compound & symmetry & system & method & remark & result \\
\hline
Al8Te2Se5S & Pm & +4.5% uniaxial strain along [100] & PBE+D3(BJ) & - & hole mass (harmonic mean over directions) 0.373 m_e; energy relative to the unstrained cell 12.00 meV/atom; uniaxial stress, positive in tension 3.320 GPa \\
GeSc2Se4 & I-4m2 & - & DFT (LDA) & doubtful: the gap is so narrow that the bands may be inverted & hole mass (harmonic mean over directions) 0.371 m_e \\
Cl3 Cu4 I1 & P-43m & -3% biaxial strain in the (111) plane, other dimensions held & DFT (PBEsol) & - & hole mass (harmonic mean over directions) 1.068 m_e; energy relative to the unstrained cell 12.81 meV/atom; mean in-plane stress, positive in tension -2.073 GPa \\
Ge1 O2 Zn1 & Cmc2$_{1}$ & - & DFT (LDA) & - & hole mass (harmonic mean over directions) 0.682 m_e \\
Na2 Nb1 O6 Ta1 & R3 & - & DFT (PBE) & doubtful & hole mass (harmonic mean over directions) 4.687 m_e \\
S1 Se3 Te2 Zn6 & P3m1 & at 3 GPa & optB88-vdW & - & hole mass (harmonic mean over directions) 0.249 m_e \\
InAlO3 & R32 & - & DFT (LDA) & doubtful & hole mass (harmonic mean over directions) 1.641 m_e \\
berlinite (AlPO4) & P3121 & +3% uniaxial strain along [11-20], other dimensions held & DFT (LDA) & - & hole mass (harmonic mean over directions) 3.930 m_e; energy relative to the unstrained cell 2.147 meV/atom; uniaxial stress, positive in tension 1.873 GPa \\
Hf1 O6 Sn2 Zr1 & P4/mmm & - & DFT (PBEsol) & doubtful & hole mass (harmonic mean over directions) 0.394 m_e \\
O8 P2 Zn3 & C2/c & +2.4% uniaxial strain along [010] & DFT (PBE) & doubtful & hole mass (harmonic mean over directions) 3.468 m_e \\
SnGeO2 & P4/nmm & +1.6% biaxial strain in the (001) plane, other dimensions held & LDA (VWN) & doubtful & hole mass (harmonic mean over directions) 0.941 m_e \\
O6 Sb2 Sn1 & R3 & - & DFT (LDA) & - & hole mass (harmonic mean over directions) 2.344 m_e \\
CsLiZnF4 & P4/mmm & at 6 GPa & DFT (PBEsol) & - & hole mass (harmonic mean over directions) 1.393 m_e \\
Mg2 S1 Se1 & Cm & - & DFT (LDA) & - & hole mass (harmonic mean over directions) 0.665 m_e \\
orthorhombic SiSe2 & Ibam & +1% biaxial strain in the (100) plane, other dimensions held & r²SCAN+rVV10 & - & hole mass (harmonic mean over directions) 1.310 m_e \\
Hf1 S6 Zr2 & P-3m1 & - & r²SCAN+D3(BJ) & - & hole mass (harmonic mean over directions) 0.788 m_e \\
SnSi4C5 & I-4m2 & +5.4% shear strain between [100] and [001] & GFN1-xTB (tight binding) & - & hole mass (harmonic mean over directions) 0.933 m_e; energy relative to the unstrained cell 15.10 meV/atom; shear stress 7.707 GPa \\
Al2 B1 Lu1 O6 & R32 & - & DFT (PBEsol) & doubtful & hole mass (harmonic mean over directions) 1.886 m_e \\
K2TaNbO6 & R3m & - & DFT (r2SCAN) & doubtful & hole mass (harmonic mean over directions) 1.523 m_e \\
Ag1 Au3 O2 & R-3m & +1.5% biaxial strain in the (0001) plane, other dimensions held & TPSS & - & hole mass (harmonic mean over directions) 0.375 m_e; energy relative to the unstrained cell 2.990 meV/atom; mean in-plane stress, positive in tension 1.965 GPa \\
Se1 Te1 Zn2 & P3m1 & - & revPBE & - & hole mass (harmonic mean over directions) 0.221 m_e \\
O6 Pb2 Si1 Zr1 & Amm2 & - & DFT (PBEsol) & - & hole mass (harmonic mean over directions) 0.427 m_e \\
GaAl2N3 & Cm & -3.6% uniaxial strain along [100], other dimensions held & DFT (PBE) & - & hole mass (harmonic mean over directions) 0.638 m_e; energy relative to the unstrained cell 15.91 meV/atom; uniaxial stress, positive in tension -12.92 GPa \\
SnWO5 & Pmn21 & - & DFT (PBE) & - & hole mass (harmonic mean over directions) 3.288 m_e \\
O4 Si1 Sn1 & F-43m & - & DFT (r2SCAN) & doubtful & hole mass (harmonic mean over directions) 2.583 m_e \\
zinc blende BP & - & - & DFT (r2SCAN) & - & hole mass (harmonic mean over directions) 0.265 m_e \\
Ag1 Br4 K1 Pd1 & Pmmm & - & DFT (PBE) & - & hole mass (harmonic mean over directions) 1.485 m_e \\
Ge5 N8 Si1 & I-4 & +2% biaxial strain in the (001) plane & DFT (PBEsol) & doubtful & hole mass (harmonic mean over directions) 1.462 m_e \\
willemite-II Si$_{3}$N$_{4}$ & - & +1.5% uniaxial strain along [111] & DFT (PBEsol) & doubtful & hole mass (harmonic mean over directions) 1.296 m_e \\
Li6TeO6 & R-3 & +2.4% biaxial strain in the (0001) plane & GLLB-SC & doubtful & hole mass (harmonic mean over directions) 6.835 m_e \\
Al1 As3 Ga3 P1 & Cm & +2.4% biaxial strain in the (010) plane, other dimensions held & DFT (PBEsol) & - & hole mass (harmonic mean over directions) 0.109 m_e; energy relative to the unstrained cell 13.13 meV/atom; mean in-plane stress, positive in tension 3.906 GPa \\
Mg3 S4 Se4 Zn5 & Pm & -0.75% uniaxial strain along [010] & DFT (PBEsol) & - & hole mass (harmonic mean over directions) 0.391 m_e; energy relative to the unstrained cell 0.273 meV/atom; uniaxial stress, positive in tension -0.528 GPa \\